At the r2SCAN meta-GGA level, PtRu₅(10-10) (space group P-62m) (top layer RuPt, then 2 Ru) shows a work function Φ of 4.70 eV.